Calculated properties

* Hf3AlN (#63), under biaxial strain of +1.5% in the (001) plane: PET-OMat-S (machine-learned potential) volume 17 Å³/atom
* WVSe4 (#187), at the lattice parameters of WMoSe4: PBE+D3(BJ) net magnetic moment μ 0.1 μB/atom